tetragonal Pd$_{6}$NiSn in P4/mmm, No. 123 by DFT (r2SCAN) (remark: doubtful: the average over energy may be far from the value at the Fermi level itself, and can even change the other way) → density of states N(E) averaged over approximately E$_{F}$ ± 0.4 eV 1.310 states/eV per atom